Calculated properties

r2SCAN meta-GGA gives dititanium carbide [P-3m1] an ε2^inter(0.5 eV) of 30, an ε2^inter(0.75 eV) of 32, an ε2^inter(1 eV) of 28, an ε2^inter(1.25 eV) of 15, an ε2^inter(1.5 eV) of 18 and an ε2^inter(2 eV) of 10. r2SCAN meta-GGA gives the yttrium niobium manganese silicide Y₂NbMnSi₂ [P-4m2] an ε2^inter(0.5 eV) of 36, an ε2^inter(0.75 eV) of 45, an ε2^inter(1 eV) of 32, an ε2^inter(1.25 eV) of 21, an ε2^inter(1.5 eV) of 17 and an ε2^inter(2 eV) of 16. r2SCAN meta-GGA predicts that the lanthanum gallium silicide La₂GaSi₃ [Imm2] has an ε2^inter(3 eV) of 15 and an ε2^inter(5 eV) of 8.7. r²SCAN+rVV10 gives SiSe [C2] an ε2^inter(0.5 eV) of 2.7, an ε2^inter(0.75 eV) of 2.3, an ε2^inter(1 eV) of 1.2, an ε2^inter(1.25 eV) of 0.73, an ε2^inter(1.5 eV) of 0.77 and an ε2^inter(2 eV) of 1.1. r2SCAN meta-GGA predicts that intermetallic Ba₃Au₂Ga₄ [C2/m] has an ε2^inter(0.5 eV) of 49, an ε2^inter(0.75 eV) of 35, an ε2^inter(1 eV) of 25, an ε2^inter(1.25 eV) of 24, an ε2^inter(1.5 eV) of 20 and an ε2^inter(2 eV) of 11. r2SCAN meta-GGA predicts that intermetallic TaFeCoNi [Pmmm] has an ε2^inter(3 eV) of 27 and an ε2^inter(5 eV) of 10. r2SCAN meta-GGA predicts that intermetallic CaCuAgGa₂ [I-4m2] has an ε2^inter(0.5 eV) of 53, an ε2^inter(0.75 eV) of 21, an ε2^inter(1 eV) of 23, an ε2^inter(1.25 eV) of 16, an ε2^inter(1.5 eV) of 13 and an ε2^inter(2 eV) of 9.8. r2SCAN meta-GGA predicts that the yttrium rhodium indium arsenide YRh₅InAs₂ [P4/mmm] has an ε2^inter(0.5 eV) of 59, an ε2^inter(0.75 eV) of 28, an ε2^inter(1 eV) of 41, an ε2^inter(1.25 eV) of 50, an ε2^inter(1.5 eV) of 42 and an ε2^inter(2 eV) of 25. r2SCAN meta-GGA gives intermetallic Sr₂Ag₃Al₄Sn [P-4m2] an ε2^inter(3 eV) of 12 and an ε2^inter(5 eV) of 4.6. r2SCAN meta-GGA gives intermetallic Y₃Al₂Sn₄ [C2/m] an ε2^inter(3 eV) of 19 and an ε2^inter(5 eV) of 7.3. r²SCAN+rVV10 predicts that La4Zn3Sb8 [I-42m] has an ε2^inter(3 eV) of 18 and an ε2^inter(5 eV) of 8.9. r2SCAN meta-GGA gives intermetallic Rh₃Ga₂Al₂ [R-3m] an ε2^inter(0.5 eV) of 55, an ε2^inter(0.75 eV) of 34, an ε2^inter(1 eV) of 20, an ε2^inter(1.25 eV) of 11, an ε2^inter(1.5 eV) of 14 and an ε2^inter(2 eV) of 18. r2SCAN meta-GGA gives intermetallic ScMgRhCu [F-43m] an ε2^inter(3 eV) of 11 and an ε2^inter(5 eV) of 8.5. r2SCAN meta-GGA predicts that ScTa4Mn5 [P4/mmm] has an ε2^inter(3 eV) of 22 and an ε2^inter(5 eV) of 14. r2SCAN meta-GGA predicts that the magnesium platinum germanide Mg₈Pt₂Ge [C2/m] has an ε2^inter(0.5 eV) of 67, an ε2^inter(0.75 eV) of 49, an ε2^inter(1 eV) of 44, an ε2^inter(1.25 eV) of 33, an ε2^inter(1.5 eV) of 25 and an ε2^inter(2 eV) of 20. r2SCAN meta-GGA gives intermetallic MnPtCuZn [F-43m] an ε2^inter(0.5 eV) of 72, an ε2^inter(0.75 eV) of 63, an ε2^inter(1 eV) of 44, an ε2^inter(1.25 eV) of 28, an ε2^inter(1.5 eV) of 18 and an ε2^inter(2 eV) of 17.